[HSE06] c-boron nitride, interstitial copper atom, lowest-energy structure on the migration pathway (remark: not checked against measurements): lowest principal value of the elastic dipole (positive if it expands the crystal) (charge +1, Fermi level at the valence band top) = 21.6 eV, middle principal value of the elastic dipole (positive if it expands the crystal) (charge +1, Fermi level at the valence band top) = 51.0 eV, highest principal value of the elastic dipole (positive if it expands the crystal) (charge +1, Fermi level at the valence band top) = 51.0 eV
[PBEsol] anatase TiO2 with 2 Ga for Ti and 2 Sb for Ti in 8 formula units, lowest arrangement found, stress-free, space group P2, the ideal anatase cell's axes a ≤ b (remark: the same calculation in r2SCAN+rVV10 missed its lab check): soft-mode frequency along a = 260 cm-1, soft-mode frequency along b = 260 cm-1, soft-mode frequency along c = 176 cm-1, soft-mode share of the ionic permittivity along a = 0.33, soft-mode share of the ionic permittivity along b = 0.33, soft-mode share of the ionic permittivity along c = 0.15
[r2SCAN ΔSCF on r2SCAN+rVV10 geometries] dehydrated amorphous SiO2 with strained, exposed Si sites and 1.4 free OH/nm², C atom (in C5H13AlO; bonded to 3 H and C; one of 2 alike) of reacted AlMe2(OiPr) (inserted into a surface Si-O bond), surface coverage 0.69 nm⁻² (remark: its lab check passed, but had no case like this; one small patch, and a learned potential made the glass; the surface is metastable, as it has a lower form; other products may be lower): core-level C 1s binding energy (from the vacuum level of the adsorbate-free surface, calibrated to one measured line) = 291.19 eV
[optB88-vdW//r2SCAN+rVV10] clean Ru(0001) surface, reaction AlH3(NMe3) → AlH2(NMe3)* + H* (AlH3(NMe3) = trihydrido(trimethylamine)aluminium) at a full inhibitor layer of aniline (bound by aniline → C6H6N* + ½ H2; 1.9 per nm²), 1.57 nm² surface unit cell (remark: not checked against measurements): transition-state energy (relative to the separated reactants) = -2.90 eV, activation barrier (from the adsorbed state) = 0.20 eV, shift of the transition-state energy by the inhibitor (inhibited less uninhibited surface, each at its best site) = 0.87 eV
[B2GP-PLYP-D3(BJ)//ωB97X-D3(BJ)] gas-phase dissociative electron attachment e⁻ + SH(OiPr) → S(OiPr) + H⁻ (remark: not checked against measurements): thermochemical threshold energy at 0 K = 2.59 eV
[LDA] B-doped wurtzite Al0.67Sc0.33N with B on 8.33% of cation sites, zero external stress, single Al28Sc16B4N48 SQS cell, concerted ferroelectric switching via layered hexagonal geometry: spontaneous polarization (half the charge switched along c) = 96.3 μC/cm²
[ωB97X-D3(BJ)] gaseous ScH3, name: scandium trihydride: harmonic wavenumber (mode 1 of 6 in ascending order) = 191 cm-1, harmonic wavenumber (mode 2 of 6 in ascending order) = 596 cm-1, harmonic wavenumber (mode 3 of 6 in ascending order) = 596 cm-1, harmonic wavenumber (mode 4 of 6 in ascending order) = 1557 cm-1, harmonic wavenumber (mode 5 of 6 in ascending order) = 1558 cm-1, harmonic wavenumber (mode 6 of 6 in ascending order) = 1652 cm-1
[PBEsol] monoclinic (P21/c) ZrO2 with Mn on 3.12% of the cation sites and compensating vacancies on 1.56% of the O sites, stress-free, one quasi-random Zr31MnO63 cell (remark: not checked against measurements): energy relative to the polar Pca21 phase = -47.8 meV per formula unit
[PW6B95-D3(BJ)//ωB97X-D3(BJ)] ligand-exchange channel of the gas-phase SnCl4 + SiH3N(CH3)2 reaction leading to Sn(N(CH3)2)Cl3 + SiH3Cl (remark: not checked against measurements): reaction enthalpy at 298 K = 23.0 kJ/mol
[HSE06 on r2SCAN geometries] amorphous In-Ga-Zn oxide (In:Ga:Zn = 1:1:4), Zn atom (bonded to 4 O; 3.56 Å from the defect) at an O vacancy holding one H (charge -1; as H on metal; the missing O was bonded to 4 Zn; nearest metals Zn at 1.1 Å, Zn at 1.6 Å, Zn at 2.2 Å, Zn at 3.2 Å and Zn at 3.3 Å) (remark: such values missed their lab check; a learned potential made the glass; metals trap two of the electrons, and in HSE06 such forms are almost never as stable as charge +1; includes a lasting rearrangement of the glass; the sign means little, as η is near 1): quadrupole coupling C_Q of ⁶⁷Zn = -13.8 MHz
[HSE06] wurtzite ZnO co-doped with Li (4.17% of cation sites) and Ga (4.17% of cation sites), fully relaxed Zn44Li2Ga2O48 supercell, one special quasi-random structure (remark: not checked against measurements): static permittivity perpendicular to c (at fixed strain) = 8.14, static permittivity along c (at fixed strain) = 9.10
[r2SCAN ΔSCF] amorphous indium-gallium oxide (1:1 In:Ga), In atom (with a share of the trapped electrons; neighbours O at 2.16, 2.20, 2.24, 2.25 and 2.30 Å; nearest metal Ga at 2.95 Å; 3.12 Å from the defect) at an O vacancy holding one H (charge -1; as H on metal; the missing O was bonded to 1 In and 2 Ga; nearest metals Ga at 1.9 Å, Ga at 2.0 Å, In at 2.2 Å, In at 3.1 Å and Ga at 3.2 Å) (remark: not checked against measurements; a learned potential made the glass; it may ionize in a larger cell; metals trap two of the electrons, and in HSE06 such forms are almost never as stable as charge +1; without the cell's charged background, about 0.2 eV higher per unit of positive charge): core-level In 3d binding-energy shift (relative to its element's mean in the defect-free film) = -0.36 eV
[r2SCAN on HSE06 geometries] anatase TiO2 (space group I41/amd), vacancy of Ti, charge -1, spin 1/2, about Cs symmetry, nucleus: O with 2 Ti at 1.79 to 1.82 Å, 2.62 Å from the atom with the most spin, mean of 2 alike (remark: this charge is never the stable one; the state is in doubt; in a test radical the isotropic part was over 25% off the all-electron value): isotropic ¹⁷O hyperfine coupling a = -6.61 MHz, axial ¹⁷O hyperfine coupling b (A∥ = a + 2b) = -1.88 MHz
[r2SCAN with a full core hole] a-InGaZnO (In:Ga:Zn = 1:3:2), O atom (neighbours Ga at 1.91 Å (which has 5 O), Zn at 1.94 Å (4 O), In at 2.02 Å (5 O)), melt-quench model no. 1, without defects, 1 eV smearing, energy calibration from the experimental ZnO peak position (remark: such values missed their lab check; a learned potential made the glass): onset of the O K-edge absorption (where the cross-section reaches 0.25 Mb) = 531.13 eV, centroid of the O K-edge absorption (over 528 to 548 eV) = 538.77 eV, peak energy of the O K-edge absorption (1st of 2 peaks) = 534.9 eV, peak energy of the O K-edge absorption (2nd of 2 peaks) = 539.6 eV
[PBEsol ΔSCF on r2SCAN+rVV10 geometries] bare RuAl(110), surface Ru atom (bonded to H, 6 Al and 4 Ru; 0.1 Å above the adsorbate-free surface's top heavy atom; one of 2 alike) beside adsorbed atomic H, coverage 1.00 per nm² (remark: its lab check passed, but had no case like this; its calibration, in a metal, may not carry over): core-level Ru 3d5/2 binding energy (from the Fermi level, calibrated to one measured line) = 278.64 eV
[r2SCAN+rVV10] substrate-free HfO2 film 6 cation layers thick, cut parallel to the (001) plane of the tetragonal P42/nmc crystal, indices based on a 3.6 × 3.6 × 5.2 Å unit cell, F substituted for 1 O per 25 Å² on each face, 2 F per O removed (remark: not checked against measurements; the film left that phase as it relaxed, and what it became depends on the search): mean bond length in cation layer 1 (counted from the surface, mean of both faces) = 2.081 Å, mean bond length in cation layer 2 (counted from the surface, mean of both faces) = 2.128 Å, mean bond length in cation layer 3 (counted from the surface, mean of both faces) = 2.131 Å
[r2SCAN+rVV10//rev-vdW-DF2] SiH2Cl2* → SiH2Cl* + Cl* on Rh(211) (remark: the same calculation in rev-vdW-DF2 missed its lab check; it probably has a faster way to split; the saddle is mainly another motion than the bond's breaking; the slab's lower magnetic state isn't used; further bonds break past the saddle): activation barrier from the adsorbed reactant = 0.03 eV, energy of the transition state relative to the gas-phase reactant = -1.08 eV
[r2SCAN] nickel monoaluminide (space group Pm-3m), isolated [110] wire in vacuum, 1.46 nm in diameter,, 58-atom Al29Ni29 repeat unit (remark: this method missed its lab check on elements' work functions): work function = 4.38 eV
[optB88-vdW on rev-vdW-DF2 geometries] bare Cu(111) surface, ordered monolayer of the amine C8H19N (R-NH2 → RNH2*, R = octyl) (remark: not checked against measurements; a small difference, which magnifies errors): reaction energy per added molecule (on going from 3.64 to 4.55 per nm², negative if favourable) = -1.3 eV
[ωB97M-V/SMD//B3LYP-D4] aqueous cleavage of the B-N bond of B(OH)2-NHBH2 (a cluster model of boron nitride) by F⁻, associative pathway, 3 additional explicit waters, etchant concentration 1 mol/L (remark: this method missed its lab check): gas-phase electronic part of the Gibbs energy barrier at 25 °C = -3.0 kJ/mol, continuum solvation part of the Gibbs energy barrier at 25 °C = 56.8 kJ/mol, zero-point part of the Gibbs energy barrier at 25 °C = 3.3 kJ/mol, thermal enthalpy part of the Gibbs energy barrier at 25 °C = -3.6 kJ/mol, entropic (-TΔS) part of the Gibbs energy barrier at 25 °C = 60.9 kJ/mol
[CCSD(T)//ωB97X-D3(BJ)] ion-pair production in the gas phase (e + GeHFCl2 → GeHFCl⁺ + Cl⁻ + e) (remark: not checked against measurements): thermochemical threshold energy at 0 K = 9.04 eV
[r2SCAN] a-InGaZnO (In:Ga:Zn = 1:2:1), O atom (bonded to 1 In and 2 Ga; 2.49 Å from the defect) at interstitial H (charge -1; as a hydroxyl; nearest metals Zn at 2.3 Å, Ga at 2.4 Å, Zn at 2.9 Å, In at 2.9 Å and Ga at 3.0 Å) (remark: such values missed their lab check; a learned potential made the glass; metals trap two of the electrons, and in HSE06 such forms are almost never as stable as charge +1; includes a lasting rearrangement of the glass): quadrupole coupling C_Q of ¹⁷O = 3.10 MHz, field-gradient asymmetry η = 0.54
[r2SCAN+rVV10] tetragonal (P42/nmc) Hf0.5Zr0.5O2 doped with 3.12 at.% Ti (cation basis), fully relaxed Zr16Hf15TiO64 supercell, one special quasi-random structure (remark: not checked against measurements): Hill bulk modulus = 196 GPa, Hill shear modulus = 63 GPa
[B3LYP-D4/C-PCM] aqueous Si(CH2SiH3)F2-CH2SiH3 + H3O⁺ acid hydrolysis reaction (Si–C cleavage, cluster model of SiC or SiCO), 3 more waters included explicitly, 1 mol dm⁻³ etchant, proceeds directly with no adduct (remark: this method missed its lab check; probably too high, as the hydronium must stay beside the bond): Gibbs energy rise at 25 °C (between the two points that set ωB97M-V's barrier) = 201.6 kJ/mol